crystal & symmetry & functional & remark & result \\
\hline
rhombohedral BaAgIn$_{2}$ & R3m & PET-OMAD-S (machine-learned potential) & without LO-TO splitting & highest Γ-point phonon frequency 150 1/cm \\
cubic Ti$_{2}$MoAl & Fm-3m & LAK & - & mean atomic volume 16 A^3/atom \\